Computed values

* BaAuScSe3 (space group P21/m): r2SCAN+rVV10 hole effective mass along [010] 0.21 m_0, effective hole mass along a direction tilted 10° from the normal to the b–c plane 1.2 m_0, hole band mass in a direction inclined at 10° to [001] 2.3 m_0
* C12H9NO4S2 (space group No. 2): r2SCAN+rVV10 hole effective mass along [1−1−1] 1.3 m_0, mh* at 27° from [111] 5.5 m_0
* K2TeO4 (space group Fddd): DFT-r2SCAN mh* (∥ c) 6.6 m_0, hole effective mass along [010] 8.9 m_0, effective hole mass parallel to a 16 m_0
* GaCl3 (gallium trichloride) (space group No. 12): r2SCAN+rVV10 hole effective mass along [010] 1.8 m_0, hole band mass in a direction inclined at 4° to [001] 8.4 m_0, effective hole mass along a direction tilted 4° from the normal to the b–c plane 15 m_0
* ZnSnP2O7 (space group No. 2): DFT-r2SCAN hole band mass in a direction inclined at 3° to [001] 0.83 m_0, hole effective mass mh* at 4° from [010] 4.8 m_0, effective hole mass along a direction tilted 4° from the normal to the b–c plane 15 m_0
* C12H10Br2CdN4S4 (space group No. 18): r2SCAN+rVV10 mh* (∥ c) 1.9 m_0
* Rb2Ga2As2O7 (space group No. 164): DFT-r2SCAN in-plane (ab) hole effective mass 9.2 m_0, mh* (∥ c) 5.3 m_0
* Tl2B2Se7 (space group No. 15): r2SCAN+rVV10 mh* at 3° from [10−1] 0.60 m_0, hole effective mass along [010] 1.0 m_0, mh* at 19° from [101] 2.6 m_0
* InSb3Te6 (space group No. 11): r2SCAN+rVV10 hole effective mass along [010] 0.47 m_0, mh* at 4° from [10−1] 1.2 m_0, mh* at 3° from [101] 1.7 m_0
* KInBr3 (space group No. 147): r2SCAN+rVV10 in-plane (ab) hole effective mass 2.2 m_0, mh* (∥ c) 10 m_0
* Ruddlesden–Popper Ba3Hf2S7 (space group No. 139): r2SCAN+rVV10 in-plane (ab) hole effective mass 1.6 m_0, mh* (∥ c) 0.73 m_0
* Li3Sm2TmSe6 (space group No. 12): DFT-r2SCAN out-of-plane hole effective mass (⊥ ab) 0.35 m_0, hole effective mass along [010] 1.9 m_0, effective hole mass parallel to a 1.9 m_0